Formula & Symmetry & Case & Theory & Remark & Result \\
\hline
orthorhombic Mg3Zn4O7 & Imm2 & +2.25% shear, axes [010] and [100] & MACE-MPA-0+D3(BJ) (machine-learned potential) & - & E_strain 0.396 meV/atom; stress in shear 0.470 GPa \\
Fe4Co & Fmmm & -1% biaxial strain in the (001) plane & SevenNet-0 (machine-learned potential) & doubtful: it relaxed to a cell whose proportions differ from the given one's by over 8% & E_strain 2.554 meV/atom; average in-plane stress (tensile positive) -4.128 GPa \\
WSiC2 & Cm & +0.5% uniaxial strain along [100] & r2SCAN meta-GGA & - & E_strain 0.289 meV/atom; uniaxial stress σ (positive in tension) 1.696 GPa \\
monoclinic SiO2 (silicon(IV) oxide) & C2 & +1.5% (001) biaxial strain & BKS (force field) & - & E_strain 3.324 meV/atom; average in-plane stress (tensile positive) 2.021 GPa \\
Zn2Ga3AlO8 & R-3m & +1.5% biaxial strain in the (0001) plane & DFT (PBEsol) & - & E_strain 5.165 meV/atom; average in-plane stress (tensile positive) 5.593 GPa \\
orthorhombic InGaAsSb & Pmm2 & +1.5% (001) biaxial strain & PET-MAD-S 1.6 (machine-learned potential) & - & E_strain 3.011 meV/atom; average in-plane stress (tensile positive) 1.099 GPa \\
trigonal Al4Se3S & P3m1 & +1% strain applied along the [11-20] axis & PBE+D3 & - & E_strain 0.552 meV/atom; uniaxial stress σ (positive in tension) 0.831 GPa \\
Fe2Ni5 & C2/m & +3% biaxial strain in the (001) plane & SevenNet-l3i5 (machine-learned potential) & - & E_strain 9.469 meV/atom; average in-plane stress (tensile positive) 4.322 GPa \\
orthorhombic CdZnSn4O10 & Amm2 & -1% (010) biaxial strain & MACE-MPA-0 (machine-learned potential) & - & E_strain 1.820 meV/atom; average in-plane stress (tensile positive) -2.087 GPa \\
W2S3Se & - & nanosheet, uniaxial strain of +0.5% parallel to the shortest primitive vector & DFT (PBEsol) & - & E_strain 0.292 meV/atom; uniaxial membrane stress (negative in compression) 0.699 N/m \\
trigonal TiTaN2 & P3m1 & +2.4% (0001) biaxial strain & PET-MAD-S 1.6 (machine-learned potential) & - & E_strain 12.61 meV/atom; average in-plane stress (tensile positive) 6.431 GPa \\
monoclinic WMo2S6 & Cm & +0.75% strain applied along the [010] axis & PBE+D3(BJ) & - & E_strain 0.612 meV/atom; uniaxial stress σ (positive in tension) 1.625 GPa \\
InGe2SbS5 & - & nanosheet, in-plane strain: +3.6%, biaxial & DFT (PBE) & - & E_strain 20.03 meV/atom; mean normal membrane stress (tension positive) 5.756 N/m \\
rhombohedral Al2PSb & R3m & -1% (10-10) biaxial strain & PET-OMAD-S (machine-learned potential) & - & E_strain 1.799 meV/atom; average in-plane stress (tensile positive) -1.185 GPa \\
tetragonal TaO2F (tantalum dioxide fluoride) & P42/mmc & -0.8% (100) biaxial strain & PET-MAD-S 1.6 (machine-learned potential) & - & E_strain 3.521 meV/atom; average in-plane stress (tensile positive) -4.784 GPa \\
AgAlB4C4 & P2/m & -0.5% uniaxial strain along [001] & DFT (PBE) & - & E_strain 0.164 meV/atom; uniaxial stress σ (positive in tension) -0.546 GPa \\
trigonal Co2PdNi3 & P3m1 & -3% (0001) biaxial strain & EAM (force field) & - & E_strain 25.34 meV/atom; average in-plane stress (tensile positive) -12.42 GPa \\
Ga2Al2AsSb3 & R3m & -1% biaxial strain in the (0001) plane & DFT (PBEsol) & - & E_strain 2.180 meV/atom; average in-plane stress (tensile positive) -1.229 GPa \\
Hf2ZrNbO8 & P-4m2 & +0.5% biaxial strain in the (110) plane & PET-OMAD-S (machine-learned potential) & - & E_strain 0.700 meV/atom; average in-plane stress (tensile positive) 2.047 GPa \\
monoclinic WMoO6 & P21 & -1.5% strain applied along the [010] axis & DFT (PBEsol) & - & E_strain 0.833 meV/atom; uniaxial stress σ (positive in tension) -1.281 GPa \\
HfSn3S8 & - & nanosheet, in-plane strain: +2%, biaxial & DFT-LDA & - & E_strain 8.354 meV/atom; mean normal membrane stress (tension positive) 1.678 N/m \\
NaBiCl4 & - & sheet, +2% biaxial strain in its plane & MACE-MPA-0 (machine-learned potential) & - & E_strain 1.975 meV/atom; mean normal membrane stress (tension positive) 0.299 N/m \\
tetragonal NbO2 (niobium(IV) oxide) & I41/amd & -0.5% strain applied along the [110] axis & PET-MAD-S 1.6 (machine-learned potential) & - & E_strain 0.199 meV/atom; uniaxial stress σ (positive in tension) -1.091 GPa \\
NbWS2Se2 & - & nanosheet, in-plane strain: +1.5%, biaxial & SevenNet-0 (machine-learned potential) & - & E_strain 5.184 meV/atom; mean normal membrane stress (tension positive) 1.681 N/m \\
orthorhombic K2NiAs2 & Cmcm & -2.4% (100) biaxial strain & PET-OMat-S+D3(BJ) (machine-learned potential) & - & E_strain 6.008 meV/atom; average in-plane stress (tensile positive) -1.648 GPa \\
rhombohedral Ni3Au3Sn2 & R-3m & -0.75% (11-20) biaxial strain & PET-OMat-S (machine-learned potential) & - & E_strain 0.552 meV/atom; average in-plane stress (tensile positive) -0.723 GPa \\
cubic BAs & F-43m & +1.12% shear strain between [001] and [110] & PET-OMat-S (machine-learned potential) & - & E_strain 0.753 meV/atom; stress in shear 1.531 GPa \\
tetragonal LiNbO3 (lithium metaniobate) & P4mm & +3.38% shear, axes [001] and [110] & revPBE & doubtful: it relaxed to a cell whose proportions differ from the given one's by over 8% & E_strain 1.014 meV/atom; stress in shear 0.704 GPa \\
orthorhombic CoFe & Amm2 & -1.2% (100) biaxial strain & EAM (force field) & - & E_strain 3.801 meV/atom; average in-plane stress (tensile positive) -4.613 GPa \\
orthorhombic Ca2In2O5 & Ima2 & +0.5% (001) biaxial strain & MACE-MPA-0 (machine-learned potential) & - & E_strain 0.462 meV/atom; average in-plane stress (tensile positive) 0.997 GPa \\
monoclinic Zr2Nb3C2N3 & Cm & +3% strain applied along the [100] axis & r2SCAN meta-GGA & doubtful: it includes the strain energy of another functional's geometry & E_strain 6.667 meV/atom \\
Ga6P5As & P3m1 & +2% biaxial strain in the (0001) plane & PET-OMAD-S (machine-learned potential) & - & E_strain 8.785 meV/atom; average in-plane stress (tensile positive) 3.335 GPa \\